Formula, Case, Functional, Remark, Result
amorphous HfO2 with 6.7 OH per nm², "surface Hf atom (bonded to 7 O; 2.6 Å below the adsorbate-free surface's top heavy atom) beside intact adsorbed Zr(NMe2)4, coverage 0.84 per nm²", PBEsol ΔSCF on r²SCAN+rVV10 geometries, "its lab check passed, but had no case like this; one small patch, and a learned potential made the glass; at best metastable, as a reacted form is lower; a bond of the surface opens; less sure for a transition metal in a compound", ΔEB(Hf 4f7/2) relative to the substrate line 0.50 eV
TMS-functionalized α-cristobalite SiO2(101) with 2.4 O-TMS and 2.4 OH per nm², "Hf atom (bonded to 4 Cl, and to O of the surface) of intact adsorbed HfCl4, adsorption density 0.61 nm⁻²", HSE06 ΔSCF on r²SCAN+rVV10 geometries, not checked against measurements; one of several forms of this termination; less sure for a transition metal in a compound, Hf 4f7/2 chemical shift referenced to the hafnium atom bonded to 4 Cl in the free HfCl4 molecule -1.51 eV